* monoclinic Pd3AuSn (C2/c, No. 15): r2SCAN reflectivity at 450 nm 48 %, reflectivity at 550 nm 56 %, reflectivity at 633 nm 59 %, reflectivity at 650 nm 59 %
* orthorhombic KVF4 (Pna21, No. 33): r²SCAN+U mean Bader charge on potassium atoms 0.91 e, mean Bader charge on vanadium atoms 2.13 e, mean Bader charge on fluorine atoms -0.76 e
* rhombohedral BaCo2(AsO4)2 (BCAO) (R-3, No. 148): r²SCAN+U ∂Eg/∂p 27.9 meV/GPa, computed band-gap deformation potential dE_g/d ln V -1.52 eV, computed hydrostatic deformation potential of the lowest direct gap (dE/d ln V) -0.13 eV, d ln M/d ln V 0.00, bulk modulus 54.6 GPa
* RbTlCu2Cl4 (I222): r²SCAN+rVV10 shifted to the HSE06 gap long-wavelength limit of the optical refractive index n∞ 1.89, high-frequency dielectric constant 3.57, refractive index n (λ = 589 nm) 1.94, birefringence Δn at long wavelengths 0.016, refractive-index anisotropy at 589 nm 0.019, Abbe's number 22
* tetragonal Ni12ZnSb3 (P4/mmm, No. 123): r2SCAN spontaneous magnetization 0.055 T, spin polarization at the Fermi level -27 %
* Hf2Co4P3 (P-62m): r2SCAN Fermi-level density of states 0.36 per eV per atom
* monoclinic Ca4MgIr (C2/c, No. 15): r2SCAN volume 31.3 A^3/atom
* monoclinic LiSbTe3O12 (P2, No. 3): r2SCAN Sb quadrupolar coupling constant CQ (absolute value) 73.1 MHz, highest ν_NQR(Sb) 21.9 MHz
* monoclinic K3Zn2IrO6 (C2/m, No. 12): HSE06 computed energy gap 1.04 eV
* monoclinic Sr(NH3)2Cl2 (C2/m, No. 12): r²SCAN+rVV10 hole eff. mass (3° from c) 2.2 mₑ, hole effective mass along b 3.7 mₑ, effective hole mass along a direction tilted 3° from the normal to the b–c plane 4.2 mₑ
* Th2CCl3 (C2/m): r²SCAN+rVV10 elastic constant C11 60.5 GPa, elastic constant C12 15.7 GPa, elastic constant C13 16.7 GPa, elastic constant C22 99.9 GPa, elastic constant C23 34.6 GPa, elastic constant C33 78.7 GPa
* LaMgZn10 (Pmmm): r2SCAN modulus of elasticity in shear 41.8 GPa, Young's modulus 107 GPa, Poisson coefficient 0.27, mass per unit volume 6.67 g/cm3, bulk modulus 78.5 GPa, A^U 0.71